| formula | case | theory | remark | result |
|---|---|---|---|---|
| In-vacancy defect close to the Al$_{2}$O$_{3}$-on-In$_{0.5}$Ga$_{0.5}$As(001) interface (In$_{0.5}$Ga$_{0.5}$As termination: As) | 8.4 Å into In$_{0.5}$Ga$_{0.5}$As from interface 2, lower As-terminated (001) In$_{0.5}$Ga$_{0.5}$As against Al$_{2}$O$_{3}$, site bonded to 4 As | HSE | one site in one model; a metastable level; the defect moves or rebonds away from this site; a broken-symmetry spin state; this method missed its lab check | E$_{t}$ − E$_{v}$ (0/-1), In$_{0.5}$Ga$_{0.5}$As 0.18 eV; conduction band minimum of In$_{0.5}$Ga$_{0.5}$As minus the (0/-1) charge transition level 0.34 eV; E(0/-1) − E$_{V}$, with E$_{V}$ of amorphous Al$_{2}$O$_{3}$ 3.77 eV; E$_{C}$ − E$_{t}$ (0/-1, a-Al$_{2}$O$_{3}$) 1.67 eV |
| an As vacancy near the interface of pseudomorphic In0.5Ga0.5As on InP(001) | 3.7 Å into the In0.5Ga0.5As from interface 1, at a site bonded to 2 Ga + 2 In | TASK | one site in one model; one charge is only metastable; the defect moves or rebonds away from this site; not converged with the cell's size; the same calculation in HSE06 missed its lab check | E$_{t}$ − E$_{v}$ (-1/-3), In$_{0.5}$Ga$_{0.5}$As 1.02 eV; E$_{t}$ − E$_{v}$ (-2/-3), In$_{0.5}$Ga$_{0.5}$As 0.90 eV |